At the PBEsol level, the (110) surface of NbN (I41md) (6.2 Å film) shows an ionisation energy of 3.0 eV.

At the PBE+D3(BJ) level, neutral antisite selenium on the tellurium sublattice in NbSeTe (P-6m2) (24-atom simulation cell) shows an average displacement of first-nearest-neighbor atoms away from the defect site of -0.038 Å and a displacement d_max of the most displaced host atom of 0.038 Å.

According to r2SCAN+D3(BJ), the (001) surface of rock-salt ScN (4.5 Å thick film) has an electron affinity of 2.6 eV.

At the PBEsol level, NaAgF₂ (P4/mmm) shows an atomic volume of 14 A^3/atom.

At the PBE+D3 level, the (110) surface of zinc-blende MgTe (16.1 Å thick film) shows an ionisation energy of 5.1 eV.

At the PBEsol level, Fe₂Co₃Ni₃ (Pmmm) (remark: doubtful: the average over energy may be far from the value at the Fermi level itself, and can even change the other way) shows a mean density of states in a window of roughly ±0.4 eV centred on EF of 0.906 states/eV per atom.

According to PBEsol, the (010) surface of LiAg₃Pd₂H₄ (Amm2) (9.2 Å thick film) has a mean density of states in a window of roughly ±0.2 eV centred on EF of 0.125 states/eV per atom.

According to PBE, a (110) film of Mo (about 9 Å thick) has a mean density of states in a window of roughly ±0.2 eV centred on EF of 0.980 states/eV per atom.